Computed values

Task: estimate the r2SCAN result for an In atom (with a share of the trapped electrons; neighbours O at 2.11, 2.21, 2.23, 2.37 and 2.38 Å; nearest metal In at 2.80 Å; 4.42 Å from the defect) at an O vacancy holding one H (charge -1; as H on metal; the missing O was bonded to 3 In and 1 Ga; nearest metals Ga at 2.0 Å, In at 2.3 Å, In at 2.3 Å, In at 2.4 Å and Ga at 2.8 Å) in a-InGaZnO (In:Ga:Zn = 2:3:1) (remark: such values missed their lab check, which had only other elements; a learned potential made the glass; it may ionize in a larger cell; metals trap two of the electrons, and in HSE06 such forms are almost never as stable as charge +1; includes a lasting rearrangement of the glass).
Answer: ¹¹⁵In NMR quadrupolar coupling parameter C_Q -328 MHz and asymmetry ηQ of the quadrupole coupling tensor 0.28

Task: estimate the r2SCAN result for an In atom (bonded to 6 O at 2.10 to 2.31 Å) in amorphous In-Ga-Zn oxide (In:Ga:Zn = 5:1:3) (defect-free, quenched sample 5) (remark: such values missed their lab check, which had only other elements; a learned potential made the glass).
Answer: ¹¹⁵In NMR quadrupolar coupling parameter C_Q -135 MHz and asymmetry ηQ of the quadrupole coupling tensor 0.69